Calculated properties

α-cristobalite SiO2(101) with a single-silanol density of 4.9 nm⁻², gain peak (mostly the antisymmetric deformation of CH3 bonded to C) in the infrared difference spectrum (after less before, reacting groups only, field normal to the surface, 20 cm-1 line width) of the step O-H* + Mo(NtBu)2(NMe2)2 → O-Mo(NtBu)2(NMe2)* + HNMe2, 1.6 nm² cell; r2SCAN+rVV10 (remark: not checked against measurements; the product may have lower forms); IR band strength gained per cell, quoted for a single line with the same peak height: 16 km/mol
amorphous form of InGaZnO4, In atom (bonded to 5 O; 2.69 Å from the defect) at interstitial H (charge +1; as a hydroxyl; nearest metals In at 2.5 Å, In at 2.7 Å, In at 2.7 Å, Ga at 2.7 Å and Ga at 2.8 Å); r2SCAN (remark: not checked against measurements; a learned potential made the glass; without the cell's charged background, about 0.2 eV higher per unit of positive charge; with the core hole its sign may differ); initial-state indium 1s core-electron binding energy minus its mean value in the film without defects: -0.08 eV; In 1s binding energy shift in the initial-state approximation, relative to the same atom without the defect: 0.13 eV